{"compound": "C9H20Cl2N2O5Pt", "space_group": "P-1, no. 2", "method": "r²SCAN + spin-orbit coupling", "VB spin splitting [meV]": 0.00, "α (VB spin splitting) [eV Å]": 0.00, "magnitude of the conduction-band spin splitting [meV]": 0.00, "SOC-induced spin-splitting parameter α (conduction band) [eV Å]": 0.00}
{"compound": "platinum tin silicide Pt7SnSi2", "space_group": "I4/mmm, no. 139", "method": "r2SCAN", "⟨ε_2^inter⟩ (800–2500 nm)": 34}
{"compound": "Zr4IrCu intermetallic", "space_group": "I422, no. 97", "method": "r2SCAN", "shear modulus [GPa]": 28.2, "E [GPa]": 79.0, "Poisson's ratio ν": 0.40, "mass density [g/cm3]": 8.82, "bulk modulus B [GPa]": 131, "elastic anisotropy index Aᵁ": 0.74}
{"compound": "MnNi4Pt7", "space_group": "P-1", "method": "r2SCAN", "distance between the nearest nickel and platinum atoms [angstrom]": 2.61, "distance between nearest platinum atoms [angstrom]": 2.63, "distance between the nearest manganese and platinum atoms [angstrom]": 2.67}
{"compound": "AgZnSn intermetallic", "space_group": "C2/m, no. 12", "method": "r2SCAN", "heat of formation [eV/atom]": 0.10}
{"compound": "YPd7Au4 intermetallic", "space_group": "P-1, no. 2", "method": "r2SCAN", "average volume per atom [Å^3/atom]": 16.5}
{"compound": "VCo6Ga intermetallic", "space_group": "P4/mmm, no. 123", "method": "r2SCAN", "shear modulus [GPa]": 83.8, "E [GPa]": 211, "Poisson's ratio ν": 0.26, "mass density [g/cm3]": 8.72, "bulk modulus B [GPa]": 144, "elastic anisotropy index Aᵁ": 2.3}
{"compound": "Mg2Rh2Ga", "space_group": "P4/mbm", "method": "r2SCAN", "distance between the nearest rhodium and gallium atoms [angstrom]": 2.43, "distance between the nearest magnesium and rhodium atoms [angstrom]": 2.67}
{"compound": "thallium indium neptunium oxide TlIn2NpO8", "space_group": "Cmmm, no. 65", "method": "r²SCAN shifted to the HSE06 gap + spin-orbit coupling", "calculated offset of the absorption onset above the band gap [eV]": 0.24, "direct absorption edge (α = 10 μm⁻¹) [eV]": 3.88, "direct absorption coefficient at 589 nm [per μm]": 0.00, "theoretical maximum power conversion efficiency of a 0.5 μm thick solar cell from direct absorption [%]": 11.9}
{"compound": "Zr6ZnBi", "space_group": "Pm-3", "method": "r2SCAN", "remark": "metallic, and in good metals electrons carry most of the heat", "Pugh's ratio B/G": 2.02, "speed of sound (longitudinal) [km/s]": 4.63, "S-wave velocity V_S [km/s]": 2.53, "average elastic wave velocity v_m [km/s]": 2.82, "characteristic Debye temperature Θ [K]": 300, "κ_ph,min [W/m-K]": 0.69}
{"compound": "NbReSi", "space_group": "Ima2", "method": "r2SCAN", "average volume per atom [Å^3/atom]": 15.0}
{"compound": "thorium neptunium sulfide ThNpS2", "space_group": "R-3m, no. 166", "method": "r2SCAN", "magnetic polarization J [T]": 0.51, "spin polarization of the density of states at the Fermi level [%]": 7}
{"compound": "Cs2HfBrCl5", "space_group": "I4mm", "method": "r²SCAN+rVV10", "average volume per atom [Å^3/atom]": 31.1}
{"compound": "LiI·H2O", "space_group": "Pmma, no. 51", "method": "r²SCAN+rVV10", "m*_h,a [m₀]": 0.61, "hole effective mass along the c axis [m₀]": 0.73, "hole mass along the b-axis [m₀]": 3.1}
{"compound": "LaMnRu intermetallic", "space_group": "Imma, no. 74", "method": "r2SCAN", "electric field gradient V_zz at La [×10²¹ V/m²]": 11.4, "asymmetry parameter of the electric field gradient at La": 0.06, "magnitude of e²qQ/h at the La site [MHz]": 56.9, "highest nuclear quadrupole resonance frequency of lanthanum [MHz]": 12.2, "electric field gradient V_zz at Mn [×10²¹ V/m²]": -8.09, "asymmetry parameter of the electric field gradient at Mn": 0.69}
{"compound": "C1 Ce6 O5", "space_group": "C2/m, no. 12", "method": "r2SCAN", "(ρλ)_max (worst transport axis) [×10⁻¹⁶ Ω m²]": 22.3}